With DFT-r2SCAN, we obtain for chlorine dissolved at low concentration in HfTi4N6 (No. 63) a solution energy of Cl on the N site of 1.14 eV, an enthalpy of solution of Cl substituting for N at the solubility limit of 3.16 eV and a change in supercell volume on replacing one nitrogen atom with chlorine of 9.3 Å³.

Calculations on chlorine dissolved at low concentration in Zr2GaN (No. 194) with DFT-r2SCAN yield a solution energy of Cl on the N site of 0.54 eV, an enthalpy of solution of Cl substituting for N at the solubility limit of 3.19 eV and a change in supercell volume on replacing one nitrogen atom with chlorine of 10.6 Å³.

Calculations on a dilute Cl solute in HfTaN2 (Pbcm) with DFT-r2SCAN yield a solution energy of Cl on the N site of 2.96 eV, an enthalpy of solution of Cl substituting for N at the solubility limit of 5.51 eV and a change in supercell volume on replacing one nitrogen atom with chlorine of 10.3 Å³.

With DFT-r2SCAN, we obtain for a dilute Cl solute in Ti5Sn2N3 (R-3m) a solution energy of Cl on the N site of 0.21 eV, an enthalpy of solution of Cl substituting for N at the solubility limit of 2.61 eV and a change in supercell volume on replacing one nitrogen atom with chlorine of 13.2 Å³.